DFT results

Compound	Symmetry	Case	Theory	Remark	Result
amorphous phase of La₂O₃	-	reaction La-O + HBr → La-Br + H-O of one molecule with one La-O bond, for one 2.53 Å bond chosen for a low-energy transition state, attacked La bonded to 6 O, leaving O bonded to 4 La at 98°, 106° and 139° to that bond	PBE0-D3(BJ) on r2SCAN+rVV10 geometries	the same calculation in r2SCAN+rVV10 missed its lab check on reaction energies; a learned potential made the glass; other bonds change too; the search is unsure in glasses with a metal; the molecule falls apart with no barrier; the attacked bond doesn't fully break; includes a lasting rearrangement of the glass	reaction energy (from the free gas and the empty glass, negative if favourable) -2.94 eV
Mo(110)-(2×1)-O (θ = 1/2, 3-fold hollow sites)	-	C atom (bonded to 3 H and N; one of 2 alike) of intact adsorbed SiH3(NMe2), coverage 0.89 × 10¹⁴ cm⁻²	PBEsol ΔSCF on r2SCAN+rVV10 geometries	its lab check passed, but had no case like this; at best metastable, as a reacted form is lower; the hole is probably overscreened in this small cell	core-level C 1s binding energy (from the Fermi level, calibrated to one measured line) 285.67 eV
the reaction Al(N(CH3)2)* → Al* + N(CH3)2* on Al/Cu-terminated η2-CuAl(001) (axes b < c < a)	-	-	RPBE//rev-vdW-DF2	-	activation barrier from the adsorbed reactant 0.81 eV
amorphous InGaZnO_x (In/Ga/Zn molar ratio 4/1/1)	-	In atom (bonded to 5 O; 3.11 Å from the defect) at an O vacancy (charge 0; the missing O was bonded to 3 In; nearest metals In at 1.7 Å, In at 2.1 Å, In at 2.5 Å, In at 3.1 Å and In at 3.1 Å)	r²SCAN	not checked against measurements; a learned potential made the glass; it may ionize in a larger cell; with the core hole its sign may differ	initial-state In 1s binding-energy shift (relative to its element's mean in the defect-free film) 0.19 eV; initial-state In 1s binding-energy shift (relative to the same atom without the defect) 0.12 eV
ZnO	P6₃mc, hexagonal	WZ, [2-1-10] compression, other σij = 0	r²SCAN	-	transverse strain (perpendicular to the load and to [0001], at 12% compressive strain) 4.9 %
interstitial-type O defect near the boundary of non-crystalline HfO₂ on non-crystalline Al₂O₃	-	a-HfO₂ side, 3.1 Å from interface 1, nearest neighbors 2 Hf and 1 O (q = +2), 3 Hf (q = -2)	HSE	one site in one model; shallow levels aren't counted; includes a wider rearrangement of the stack; the defect moves or rebonds away from this site	stable charge with the Fermi level at the VBM of amorphous HfO2 2 e; stable charge with the Fermi level at the CBM of amorphous HfO2 -2 e
aqueous oxidation of the Si-Si bond of SiF-Si across the dimer of a nine-atom cage cut from Si(100) and capped with H (a cluster model of silicon) by HO2⁻	-	with 3 extra water molecules treated explicitly, 1 mol L⁻¹ etchant, oxidation via a multistep mechanism	ωB97M-V/SMD//B3LYP-D4	this method missed its lab check; no saddle was found, so a constrained structure stands in for it	Gibbs energy of the first transition state relative to the separated reactants (Si-O forms, 25 °C) 26.1 kJ/mol
InN(0001):H	-	reaction B(C2H5)3(g) + H* → B(C2H5)2* + C2H6(g) (exchange with a surface group; the molecule's C atom bonds to the surface group's H atom, and the rest of the molecule stays on the surface) at a surface In atom, three-quarters of the surface atoms H-terminated, A = 1.30 nm² per cell	r2SCAN+rVV10	-	Bader charge of the reacting In atom at the transition state 1.24 e; Bader charge of the reacting H atom at the transition state -0.34 e; Bader charge of the reacting B atom at the transition state 1.62 e; Bader charge of the reacting C atom at the transition state -0.21 e